hybrid DFT (HSE06) gives an Y–Na defect pair (Y<sub>Sn</sub>–Na<sub>Sn</sub>) in α-tin(II) oxide (P4/nmm, #129) (remark: shallow levels aren't counted) a charge state stable across the entire band gap of 0 e.

hybrid DFT (HSE06) gives a W–Al defect pair (W<sub>In</sub>–Al<sub>In</sub>) in bixbyite indium sesquioxide (remark: shallow levels aren't counted) a charge state stable across the entire band gap of 3 e.

hybrid DFT (HSE06) predicts that S on N's site in wurtzite GaN (P63mc) (remark: shallow levels aren't counted) has a charge state stable across the entire band gap of 1 e.

hybrid DFT (HSE06) gives Si on In's site next to Zn on In's site in zinc-blende InP (F-43m) (remark: shallow levels aren't counted) a charge state stable across the entire band gap of 0 e.